Calculated properties

Formula & Space group & System & Theory & Result \\
\hline
MnS2 (manganese disulphide) & #166 & (0001) plane strained biaxially by +3.6% & PBEsol+DMFT & largest lasting moment of a d shell in the paramagnet 3.245 μB; largest instantaneous moment of a d shell 3.468 μB \\
TiAu2Zn & #123 & - & PBEsol+DMFT & largest lasting moment of a d shell in the paramagnet 0.490 μB; largest instantaneous moment of a d shell 1.708 μB; mass enhancement of the quasiparticles 1.393 \\
TiGaAl & #187 & - & PBEsol+DMFT & largest lasting moment of a d shell in the paramagnet 0.300 μB; largest instantaneous moment of a d shell 1.690 μB; mass enhancement of the quasiparticles 1.255 \\
HfTaNbC2 & #44 & - & PBEsol+DMFT & largest lasting moment of a d shell in the paramagnet 0.020 μB; largest instantaneous moment of a d shell 1.675 μB; mass enhancement of the quasiparticles 1.031 \\
Li3NbS3Te & #160 & (0001) plane strained biaxially by -2% & PBEsol+DMFT & largest lasting moment of a d shell in the paramagnet 0.000 μB; largest instantaneous moment of a d shell 1.669 μB \\
Sn2WMoSe8 & P3m1 & - & PBEsol+DMFT & largest lasting moment of a d shell in the paramagnet 0.051 μB; largest instantaneous moment of a d shell 1.796 μB; mass enhancement of the quasiparticles 1.005 \\
VTi2SiC4 & #156 & - & PBEsol+DMFT & largest lasting moment of a d shell in the paramagnet 0.125 μB; largest instantaneous moment of a d shell 1.657 μB; mass enhancement of the quasiparticles 1.113 \\
Ni2In2Sb & P-3m1 & - & PBEsol+DMFT & largest lasting moment of a d shell in the paramagnet 0.036 μB; largest instantaneous moment of a d shell 0.933 μB; mass enhancement of the quasiparticles 1.173 \\
Ti2WAl5 & #47 & - & PBEsol+DMFT & largest lasting moment of a d shell in the paramagnet 0.108 μB; largest instantaneous moment of a d shell 1.622 μB; mass enhancement of the quasiparticles 1.075 \\
YHfNb2Ge2 & #99 & - & PBEsol+DMFT & largest lasting moment of a d shell in the paramagnet 0.109 μB; largest instantaneous moment of a d shell 1.720 μB; mass enhancement of the quasiparticles 1.050 \\
Fe3Ir & Pm-3n & - & PBEsol+DMFT & largest lasting moment of a d shell in the paramagnet 2.123 μB; largest instantaneous moment of a d shell 2.549 μB \\
SnFe2I6 & C2/m & - & PBEsol+DMFT & largest lasting moment of a d shell in the paramagnet 3.887 μB; largest instantaneous moment of a d shell 3.903 μB \\
gamma-iron disilicide & - & (111) plane strained biaxially by -1% & PBEsol+DMFT & largest lasting moment of a d shell in the paramagnet 0.284 μB; largest instantaneous moment of a d shell 1.595 μB; mass enhancement of the quasiparticles 1.326 \\
NbW2MoSi8 & #65 & - & PBEsol+DMFT & largest lasting moment of a d shell in the paramagnet 0.130 μB; largest instantaneous moment of a d shell 1.702 μB; mass enhancement of the quasiparticles 1.048 \\
RhNiCu2 & Fm-3m & - & PBEsol+DMFT & largest lasting moment of a d shell in the paramagnet 0.495 μB; largest instantaneous moment of a d shell 1.153 μB; mass enhancement of the quasiparticles 1.952 \\
TaNb2C2 & #166 & - & PBEsol+DMFT & largest lasting moment of a d shell in the paramagnet 0.083 μB; largest instantaneous moment of a d shell 1.679 μB; mass enhancement of the quasiparticles 1.063 \\